Simulation summary

compound; symmetry; system; functional; result
CH3BrClF; Pnma, orthorhombic; -; PET-MAD-S 1.6+D3(BJ) (machine-learned potential); lowest ω_opt(Γ) (< 0 if imaginary) 29.11 cm^-1
NbAlPb2O6; Fm-3m, cubic; -; SevenNet-l3i5 (machine-learned potential); lowest ω_opt(Γ) (< 0 if imaginary) -32.61 cm^-1
CoCuAgAl3; I4/mmm; -; PET-OMat-S (machine-learned potential); lowest ω_opt(Γ) (< 0 if imaginary) 72.24 cm^-1
MgCdZnSnS4; I-4; -; PET-OMAD-S (machine-learned potential); lowest ω_opt(Γ) (< 0 if imaginary) 45.38 cm^-1
Ga2MgSe2S2; C2, monoclinic; -; PBEsol; "lowest ω_opt(Γ) (< 0 if imaginary) 89.12 cm^-1; mean clamped-ion dielectric constant 6.240; polarization-averaged long-wavelength refractive index 2.498"
CoPtSi4; P4/mmm; -; r2SCAN; lowest ω_opt(Γ) (< 0 if imaginary) 136.0 cm^-1
CO2; Cmce; at 2 GPa; LDA; lowest ω_opt(Γ) (< 0 if imaginary) 98.18 cm^-1
Ti3Ag3Pd2; R-3m; -; EAM (force field); lowest ω_opt(Γ) (< 0 if imaginary) 76.31 cm^-1
Zr2Co3NiSi4; C222; -; SevenNet-l3i5 (machine-learned potential); lowest ω_opt(Γ) (< 0 if imaginary) 95.37 cm^-1
Hf2AlO; P63/mmc; -; MACE-MPA-0 (machine-learned potential); lowest ω_opt(Γ) (< 0 if imaginary) 55.62 cm^-1
TiNb11; Immm; -; MACE-MPA-0 (machine-learned potential); lowest ω_opt(Γ) (< 0 if imaginary) 92.01 cm^-1
CoIrNb6; I4/mmm, tetragonal; -; PET-OMat-S (machine-learned potential); lowest ω_opt(Γ) (< 0 if imaginary) 60.70 cm^-1